germanium diselenide in P3_121; HLE17; hole mass (harmonic mean over directions) 1.087 m_e
MoZr2C2 in P-6m2; PBEsol; volume 14.1 Å³/atom